Within TASK, ordered Cd$_{0.5}$Hg$_{0.5}$S [I$\bar{4}$2d] is found to have a theoretical bandgap energy of 1.4 eV.